Computed values

At the DFT-PBE level, a (110) slab of MgTiCu₂ in No. 123 (film thickness 8.8 Å) shows a work function φ of 3.98 eV.
According to DFT-PBEsol, the neutral v_{Al} defect in Al₂PSb in No. 115 (32-atom supercell, referenced to the pure elements) has a formation energy of 2.72 eV.
At the PET-MAD-S 1.6 (machine-learned potential) level, the (001) surface of NiSb2 in Pnnm (9.7 Å film) shows a specific surface energy of 1.01 J m⁻².
According to revPBE, a (11-20) slab of Ta₂AsP in No. 187 (film thickness 5.0 Å) has an average DOS within approximately ±0.2 eV of the Fermi level of 0.531 states/eV per atom.